| crystal | system | functional | remark | weakening of adsorption relative to the clean surface (positive if weaker) [eV] |
|---|---|---|---|---|
| Rh(EtCp)(cod) adsorbed on Rh(211) precovered with 11.2 H per nm² | 1.78 nm² cell, cod: 1,5-cyclooctadiene | r2SCAN+rVV10//rev-vdW-DF2 | the same calculation in rev-vdW-DF2 missed its lab check on clean surfaces; an adsorbate's ring lies on the surface, and has nearly left its metal; an adsorbed state may be short-lived; the slab's lower magnetic state isn't used | 0.88 |
| H* on EtCp-precovered Mo(110) (2.3 EtCp/nm²) | 1.75 nm² surface supercell | rev-vdW-DF2 | this method missed its lab check on clean surfaces; the clean surface's cell may differ in width | 0.00 |
| CH3 adsorbed on Co/Si-terminated CoSi(100) precovered with 1.9 (EtCp) per nm² | 1.56 nm² cell | RPBE//rev-vdW-DF2 | the same calculation in rev-vdW-DF2 missed its lab check on clean surfaces; the clean surface's cell may differ in width | 0.04 |
| Ir(CH2CHCH2)(CO)3 on Ir(111) with 7.4 preadsorbed O atoms per nm² | 1.61 nm² surface supercell | r2SCAN+rVV10//rev-vdW-DF2 | the same calculation in rev-vdW-DF2 missed its lab check on clean surfaces; a ligand is bound by another atom than usual; an adsorbed state may be short-lived; a bond is so stretched that an adsorbate may be little more than its pieces; it may split as it lands | 1.34 |